Calculated properties

compound & system & functional & remark & HOMO energy relative to the vacuum level on the atom's side [eV] & LUMO energy referenced to vacuum at the atom-bearing face [eV] \\
\hline
one W atom on free-standing monolayer h-BN with a single N vacancy & where it lands from above, in a periodic sheet of 71 atoms & r2SCAN+rVV10 & - & -4.30 & -3.14 \\
Au adatom on freestanding h-BN monolayer with a B vacancy, biaxially stretched by 2% & where it lands, in a periodic sheet of 71 atoms & HSE06+rVV10 on r2SCAN+rVV10 geometries & - & -6.11 & -3.64 \\
Mo/1H-MoS₂ free-standing monolayer with a four-S vacancy cluster made of two adjacent empty columns (one Mo atom) & where it lands, in a periodic sheet of 77 atoms & r2SCAN+rVV10 & - & -5.48 & -4.91 \\
single Pt atom on freestanding h-BN monolayer with a 21.8° tilt grain boundary of pentagon-heptagon (5-7) pairs containing B-B bonds & where it lands from above, in a periodic sheet of 96 atoms & r2SCAN+rVV10 & the cell has a second, opposite boundary & -5.25 & -2.52 \\
single Na atom on unsupported 1H-phase WSe₂ monolayer with one substitutional O at an upper-face Se site & where it lands from above, in a periodic sheet of 81 atoms & r2SCAN+rVV10 & the spin state depends on the k-mesh & -3.29 & -3.22 \\
one Nb atom on free-standing monolayer 1H-MoS2 with two neighbouring S vacancies in the upper face & where it lands from above, in a periodic sheet of 79 atoms & HSE06+rVV10 on r2SCAN+rVV10 geometries & - & -5.56 & -4.53 \\
single Hf atom on freestanding pristine monolayer 1T-HfSe₂ & where it lands, in a periodic sheet of 48 atoms & r2SCAN+rVV10 & - & -4.90 & -4.53 \\
Mo adatom on a free-standing 1T-PtS₂ monolayer with a nearest-neighbour S divacancy across the layer, one vacancy in the top and one in the bottom face & where it lands, in a periodic sheet of 46 atoms & r2SCAN+rVV10 & - & -5.79 & -5.43 \\
lone gold atom on a free-standing one-layer 1H-MoTe₂ membrane with one missing Te atom in the top face & where it lands from above, in a periodic sheet of 62 atoms & r2SCAN+rVV10 & - & -4.63 & -4.25 \\
one sodium atom on an unsupported 1T-phase SnS₂ monolayer with one sulfur vacancy on the upper side & where it lands from above, in a periodic sheet of 47 atoms & HSE06+rVV10 on r2SCAN+rVV10 geometries & - & -5.15 & -4.51 \\
single Au atom on freestanding pristine monolayer 1T-ZrS₂ & where it lands, in a periodic sheet of 48 atoms & r2SCAN+rVV10 & the spin state depends on the k-mesh & -5.24 & -5.10 \\
one Ru atom on free-standing monolayer 1H-MoSe2 with one Se vacancy in the upper face & where it lands from above, in a periodic sheet of 80 atoms & r2SCAN+rVV10 & - & -4.93 & -4.05 \\
single V atom on freestanding pristine monolayer 1T-HfSe₂ & where it lands, in a periodic sheet of 48 atoms & HSE06+rVV10 on r2SCAN+rVV10 geometries & the spin state depends on the k-mesh & -4.81 & -4.52 \\
single Ag atom on suspended 1H-MoS₂ monolayer with a 21.8° 5-7 tilt grain boundary having Mo-Mo bonds & where it lands, in a periodic sheet of 120 atoms & HSE06+rVV10 on r2SCAN+rVV10 geometries & the cell has a second, opposite boundary & -5.62 & -5.00 \\
one Pd atom on a free-standing 1H-MoS₂ sheet missing one complete MoS_6 trigonal prism & where it lands, in a periodic sheet of 74 atoms & r2SCAN+rVV10 & - & -5.85 & -5.51 \\
one Fe atom on an ideal, vacancy-free GaSe ML membrane (freestanding) & where it lands, in a periodic sheet of 64 atoms & r2SCAN+rVV10 & - & -4.06 & -3.57 \\
one silver atom on an unsupported 1T-phase HfSe₂ monolayer with one selenium vacancy on the upper side & where it lands from above, in a periodic sheet of 47 atoms & HSE06+rVV10 on r2SCAN+rVV10 geometries & the spin state depends on the k-mesh & -4.96 & -4.67 \\
Cr adatom on freestanding h-BN monolayer with a B vacancy, biaxially stretched by 4% & where it lands, in a periodic sheet of 71 atoms & r2SCAN+rVV10 & - & -5.25 & -2.63 \\
single K atom on freestanding h-BN monolayer with a 21.8° tilt grain boundary of pentagon-heptagon (5-7) pairs containing N-N bonds & where it lands from above, in a periodic sheet of 96 atoms & HSE06+rVV10 on r2SCAN+rVV10 geometries & the cell has a second, opposite boundary & -2.61 & -2.02 \\
one Mg atom on defect-free freestanding single-layer 1H-MoTe₂ & where it lands, in a periodic sheet of 63 atoms & HSE06+rVV10 on r2SCAN+rVV10 geometries & - & -4.54 & -3.70 \\
single Pt atom on freestanding pristine monolayer 1T-PtS₂ & where it lands, in a periodic sheet of 48 atoms & r2SCAN+rVV10 & - & -6.08 & -4.87 \\
single Na atom on freestanding pristine monolayer 1T-PtSe₂ & where it lands, in a periodic sheet of 48 atoms & r2SCAN+rVV10 & the spin state depends on the k-mesh & -3.90 & -3.59 \\
one Cu atom on free-standing monolayer 1H-WSe2 with O in place of one Se of the upper face & where it lands from above, in a periodic sheet of 81 atoms & r2SCAN+rVV10 & - & -4.20 & -3.76 \\
single Fe atom on freestanding 1H-phase MoTe₂ monolayer with two Te vacancies on opposite faces at nearest sites & where it lands, in a periodic sheet of 61 atoms & r2SCAN+rVV10 & - & -4.65 & -4.05 \\